We ran DFT-PBEsol on TaMoCo3Cu intermetallic (space group R3m, rhombohedral) and found that its cell volume per atom is 12.1 A^3/atom.